Computed values

Li2FeO4 in No. 227, start: r²SCAN by DFT (r²SCAN) => r²SCAN bandgap before the G₀W₀ correction 1.06 eV
PbMn2O6 in No. 162, start: r²SCAN by DFT (r²SCAN) => r²SCAN bandgap before the G₀W₀ correction 0.99 eV
ZrMoO4 in No. 141, start: r²SCAN by DFT (r²SCAN) => r²SCAN bandgap before the G₀W₀ correction 1.74 eV
PbNi2Re2TeO14 in P3, start: r²SCAN by DFT (r²SCAN) => r²SCAN bandgap before the G₀W₀ correction 1.93 eV
NiMnF8 in No. 44, start: r²SCAN by DFT (r²SCAN) => r²SCAN bandgap before the G₀W₀ correction 0.84 eV